Benchmark for Sc3AlN (Pm-3m)

### Lattice constant a
| source | value | notes |
|---|---|---|
| DFT (PBE) | 4.42 Å | calculated |
| DFT (PBEsol) | 4.371 Å | calculated |
| DFT-LDA | 4.328 Å | calculated |
| r2SCAN meta-GGA | 4.404 Å | calculated |
| measured | 4.4 Å | cubic |

### Young's modulus
| source | value | notes |
|---|---|---|
| DFT (PBE) | 204.4 GPa | calculated |
| MACE-MPA-0 (machine-learned potential) | 191 GPa | calculated |
| r2SCAN meta-GGA | 222 GPa | calculated |
| DFT (PBEsol) | 218.2 GPa | calculated |
| PET-OMAD-S (machine-learned potential) | 199.4 GPa | calculated |
| DFT-LDA | 228.7 GPa | calculated |
| r²SCAN+rVV10 | 225 GPa | calculated |
| PET-OMat-S (machine-learned potential) | 205.9 GPa | calculated |
| measured | 249 GPa | cubic |